Zn9Pt2Sc3 (Immm, no. 71); r²SCAN; average volume per atom 16 Å³/atom
Zn2Cu3Pd4 (P-3m1, no. 164); r²SCAN; C_abs/V of a small sphere in water (400–700 nm) 22 μm²/μm³; C_abs/V of a small sphere in water (700–1350 nm) 4.8 μm²/μm³
BiSnInSr (Pmmm, no. 47); r2SCAN+rVV10; Bi quadrupolar coupling magnitude 503 MHz; highest ν_NQR(Bi) 82.1 MHz
ZnRhHo (Pnma, no. 62); r²SCAN; (ρλ)_max (worst transport axis) 26.7 ×10⁻¹⁶ Ω m²